DFT results

With DFT-PBEsol, we obtain for a freestanding sheet of ordered Hf0.5Zr0.5S2 (uniaxial strain of +0.8% parallel to the shortest primitive vector) a resulting in-plane strain in the transverse direction of -0.152 %. With DFT-PBEsol, we obtain for a freestanding sheet of ordered W0.5Mo0.5S2 (uniaxial strain of +3.2% parallel to the shortest primitive vector) a resulting in-plane strain in the transverse direction of -0.738 %. With DFT-PBE, we obtain for a sheet of Bi3SbTe6 (+2.4% uniaxial strain along a shortest lattice vector) a resulting in-plane strain in the transverse direction of -0.616 %. With DFT-PBEsol, we obtain for a freestanding sheet of plumbous chloride (uniaxial strain of +1% parallel to the shortest primitive vector) (remark: doubtful) a resulting in-plane strain in the transverse direction of 0.261 %. Calculations on a freestanding sheet of BiSb5Te9 (+1% in-plane uniaxial strain perpendicular to the shortest lattice vector) with DFT-PBE yield a resulting in-plane strain in the transverse direction of -0.231 %. With DFT-PBE, we obtain for a freestanding sheet of BiIn2SbTe6 (uniaxial strain of +1% parallel to the shortest primitive vector) a resulting in-plane strain in the transverse direction of -0.472 %. Calculations on a sheet of Ga4SeS3 (-1.6% uniaxial strain in its plane, at right angles to a shortest lattice vector) with DFT (r2SCAN) yield a resulting in-plane strain in the transverse direction of 0.435 %. Calculations on a freestanding sheet of ordered Hf0.5Zr0.5Se2 (+1.2% in-plane uniaxial strain perpendicular to the shortest lattice vector) with DFT-PBEsol yield a resulting in-plane strain in the transverse direction of -0.220 %. With DFT (r2SCAN), we obtain for a freestanding sheet of vanadium molybdenum oxide (V2MoO8) (uniaxial strain of +0.5% parallel to the shortest primitive vector) a resulting in-plane strain in the transverse direction of -0.372 %. With DFT-PBEsol, we obtain for a freestanding sheet of manganese iron bromide (MnFeBr4) (+2% in-plane uniaxial strain perpendicular to the shortest lattice vector) a resulting in-plane strain in the transverse direction of -0.482 %. With DFT-PBEsol, we obtain for a freestanding sheet of GeMgO4Sn2 (uniaxial strain of +0.8% parallel to the shortest primitive vector) a resulting in-plane strain in the transverse direction of -0.759 %. With DFT (r2SCAN), we obtain for a freestanding sheet of ordered MoS1.5Se0.5 (uniaxial strain of -1.5% parallel to the shortest primitive vector) a resulting in-plane strain in the transverse direction of 0.377 %.